Calculations on CsLiAl2Sb2 in P3m1 with r2SCAN yield a ρ of 4.02 g/cm3, a decomposition energy (negative if stable) of 54 meV atom⁻¹ and a crystal binding energy relative to isolated atoms of 2.86 eV atom⁻¹. With r2SCAN, we obtain for rhombohedral NaKB2O4 in R-3, no. 148 a ρ of 2.44 g/cm3, a decomposition energy (negative if stable) of 20 meV atom⁻¹ and a crystal binding energy relative to isolated atoms of 5.64 eV atom⁻¹. Calculations on orthorhombic SnPbI4 in Pmm2, no. 25 with rev-vdW-DF2 yield a ρ of 5.43 g/cm3 and a decomposition energy (negative if stable) of 40 meV atom⁻¹. With r2SCAN, we obtain for Ti2Pd3Pt3 in R-3m a ρ of 13.94 g/cm3, a decomposition energy (negative if stable) of -14 meV atom⁻¹, a crystal binding energy relative to isolated atoms of 5.65 eV atom⁻¹ and a total density of states (TDOS) at EF of 0.24 per eV per atom. Calculations on tetragonal Ga2CsSbSe2 in P-4m2, no. 115 with r2SCAN+rVV10 yield a ρ of 5.20 g/cm3 and a crystal binding energy relative to isolated atoms of 3.26 eV atom⁻¹. With r2SCAN+rVV10, we obtain for Sn4Br7Cl in Pm a ρ of 4.93 g/cm3, a decomposition energy (negative if stable) of 9 meV atom⁻¹ and a crystal binding energy relative to isolated atoms of 3.00 eV atom⁻¹. With r2SCAN, we obtain for B2 MgY in Pm-3m, no. 221 a ρ of 3.38 g/cm3, a decomposition energy (negative if stable) of -24 meV atom⁻¹ and a total density of states (TDOS) at EF of 1.25 per eV per atom. With r2SCAN, we obtain for cubic Pt3Zn2O8 in P4_332, no. 212 a ρ of 9.19 g/cm3, a decomposition energy (negative if stable) of 80 meV atom⁻¹ and a crystal binding energy relative to isolated atoms of 4.16 eV atom⁻¹. With r2SCAN+rVV10, we obtain for trigonal SnSbTe4 in P-3m1, no. 164 a ρ of 6.39 g/cm3 and a crystal binding energy relative to isolated atoms of 2.84 eV atom⁻¹. Calculations on orthorhombic PdMgAs in Pnma, no. 62 with r2SCAN yield a ρ of 6.62 g/cm3, a crystal binding energy relative to isolated atoms of 3.47 eV atom⁻¹ and a total density of states (TDOS) at EF of 0.375 per eV per atom. Calculations on HgZn2S3 in Imm2 with r2SCAN+rVV10 yield a ρ of 5.59 g/cm3, a decomposition energy (negative if stable) of 21 meV atom⁻¹ and a crystal binding energy relative to isolated atoms of 2.93 eV atom⁻¹. With PBEsol, we obtain for orthorhombic PdCa2Sr in Cmcm, no. 63 a ρ of 3.53 g/cm3 and a total density of states (TDOS) at EF of 0.46 per eV per atom. Calculations on tetragonal PtLaAs in I4_1md, no. 109 with r2SCAN yield a ρ of 9.95 g/cm3, a crystal binding energy relative to isolated atoms of 5.61 eV atom⁻¹ and a total density of states (TDOS) at EF of 0.415 per eV per atom. With r2SCAN+rVV10, we obtain for rock-salt BaS a ρ of 4.31 g/cm3, a decomposition energy (negative if stable) of -327 meV atom⁻¹ and a crystal binding energy relative to isolated atoms of 5.10 eV atom⁻¹. As measured, it has a density of 4.25 g/cm³ (given as specific gravity) and a cohesive energy of 918 kJ/mol, or 4.76 eV per atom (heats of formation). Calculations on tetragonal CrSrO3 in P4/mmm, no. 123 with r2SCAN+rVV10 yield a ρ of 5.67 g/cm3, a decomposition energy (negative if stable) of -14 meV atom⁻¹ and a crystal binding energy relative to isolated atoms of 5.60 eV atom⁻¹. Calculations on tetragonal Al4AuPd in I4_1/amd, no. 141 with r2SCAN yield a ρ of 6.45 g/cm3, a decomposition energy (negative if stable) of 14 meV atom⁻¹, a crystal binding energy relative to isolated atoms of 4.21 eV atom⁻¹ and a total density of states (TDOS) at EF of 0.34 per eV per atom. With r2SCAN+D4, we obtain for Bi2Ti2PoS4 in P-6m2 a ρ of 6.51 g/cm3, a decomposition energy (negative if stable) of 99 meV atom⁻¹ and a total density of states (TDOS) at EF of 0.39 per eV per atom. Calculations on orthorhombic SnScCuS3 in Cmc2_1, no. 36 with r2SCAN yield a ρ of 4.39 g/cm3, a decomposition energy (negative if stable) of 31 meV atom⁻¹ and a crystal binding energy relative to isolated atoms of 4.47 eV atom⁻¹. Calculations on tetragonal VCu2NaS4 in P-42m, no. 111 with r2SCAN yield a ρ of 2.77 g/cm3, a decomposition energy (negative if stable) of 16 meV atom⁻¹ and a crystal binding energy relative to isolated atoms of 4.05 eV atom⁻¹. With r2SCAN+rVV10, we obtain for Li3AlF6 in Fm-3m a ρ of 2.69 g/cm3, a decomposition energy (negative if stable) of 174 meV atom⁻¹ and a crystal binding energy relative to isolated atoms of 4.72 eV atom⁻¹. With PBEsol, we obtain for tetragonal Ca3BN4 in P4/mmm, no. 123 a ρ of 2.80 g/cm3 and a total density of states (TDOS) at EF of 0.25 per eV per atom. With r2SCAN, we obtain for trigonal MgTb8O8Cl10 in P-3m1, no. 164 a ρ of 5.30 g/cm3 and a decomposition energy (negative if stable) of 3 meV atom⁻¹. Calculations on Ag2SeO3 in P3 with rev-vdW-DF2 yield a ρ of 6.13 g/cm3. Experimentally, Ag2SeO3 (P21/c) has a density of 5.93 g/cm³ (298 K). Calculations on tetragonal SnLi in I4_1/amd, no. 141 with r2SCAN+rVV10 yield a ρ of 5.01 g/cm3, a decomposition energy (negative if stable) of 50 meV atom⁻¹, a crystal binding energy relative to isolated atoms of 2.84 eV atom⁻¹ and a total density of states (TDOS) at EF of 0.27 per eV per atom.